Calculated properties

ωB97X-D3(BJ) run on gaseous RhCp(NMe3), name: (cyclopentadienyl)(trimethylamine)rhodium finished: shortest Rh–C bond length (central atom to ligand) = 2.217 Å, longest center-to-ligand Rh–C distance = 2.333 Å, Rh–N interatomic distance = 2.201 Å, Cg–Rh–N angle (Cg = Cp ring centroid) = 145 °
PBE0-D3(BJ) run on gaseous Rh(EtCp)(cod), cod: 1,5-cyclooctadiene finished: minimum Rh–C distance between the central atom and the ligands = 2.096 Å, r_max(Rh–C) between the central atom and its ligands = 2.284 Å, IAO atomic charge at the Rh centre = 0.72 e, QTAIM charge on the central Rh atom = 0.48 e
ωB97X-D3(BJ) run on gaseous RhCp(py)⁺, doublet, rearranged, cation of: (cyclopentadienyl)(pyridine)rhodium finished: closest Rh-C distance = 2.136 Å, Rh–N interatomic distance = 2.081 Å
ωB97X-D3(BJ) run on gaseous RhCp(CO)(PF3), name: carbonyl(cyclopentadienyl)(trifluorophosphine)rhodium finished: shortest Rh–C bond length (central atom to ligand) = 1.862 Å, longest center-to-ligand Rh–C distance = 2.291 Å, Rh–P interatomic distance = 2.125 Å, ∠C–Rh–Cp = 135 °, bond angle ∠(C–Rh–P) = 91 °, Cg–Rh–P angle (Cg = Cp ring centroid) = 134 °
r2SCAN+rVV10 run on Rh(111) under a methylated silica monolayer that faces it with 2 methyl groups and 2 hydroxyl groups per Si8O12 cell, a model of a low-k dielectric (remark: an idealized interface) finished: smallest Rh-C interatomic separation = 3.20 Å, smallest Rh-H interatomic separation = 2.35 Å, smallest Rh-O interatomic separation = 2.36 Å, smallest Rh-Si interatomic separation = 3.87 Å, work function including the monolayer's own dipole = 3.85 eV, Bader charge of the monolayer per cell = -0.07 e
ωB97X-D3(BJ) run on gaseous Rh(MeCp)⁻, quartet, anion of: (methylcyclopentadienyl)rhodium finished: shortest Rh–C bond length (central atom to ligand) = 2.314 Å, longest center-to-ligand Rh–C distance = 2.328 Å
ωB97X-D3(BJ) run on gaseous RhCp(NCMe)⁻, doublet, anion of: (acetonitrile)(cyclopentadienyl)rhodium finished: shortest Rh–C bond length (central atom to ligand) = 2.277 Å, longest center-to-ligand Rh–C distance = 2.377 Å, Rh–N interatomic distance = 1.923 Å, Cg–Rh–N angle (Cg = Cp ring centroid) = 159 °
ωB97X-D3(BJ) run on gaseous RhCp(C2H4)2, name: (cyclopentadienyl)bis(ethylene)rhodium finished: shortest Rh–C bond length (central atom to ligand) = 2.104 Å, longest center-to-ligand Rh–C distance = 2.278 Å, C2H4-Rh-C2H4 angle = 96 degrees, C2H4-Rh-Cp angle = 132 degrees